Calculated properties

DFT-r2SCAN gives the aluminum–oxygen pair, where aluminum replaces silicon and oxygen is displaced from the center of a vacant nickel site, in orthorhombic nickel monosilicide (NiSi) in Pnma (MnP type structure, 96-site supercell, 3.64 Å apart, on lattice sites 4.09 Å apart, sharing no host neighbours, O beside 3 Si) (remark: not checked against measurements; may include binding to the vacancy beside O) a binding energy Eb (positive values indicate an attractive interaction) of 0.003 eV. TASK on r2SCAN geometries predicts that S-substituted InAs (F-43m, 3.7% S occupancy on the As site, 6.6×10²⁰ cm⁻³) (periodic array of neutral dopants, at the undoped r2SCAN+rVV10 lattice, no spin-orbit coupling) (remark: the same calculation in HSE06 missed its lab check) has a ΔEBM (pristine host, rigid-band model, equal electron density) of 1.403 eV, an optical effective mass for the same electron doping modeled by a rigid Fermi-level shift in the undoped host of 0.264 mₑ and an unscreened Drude plasma frequency of the pure host with equivalent rigid-band electron doping of 1.85 eV.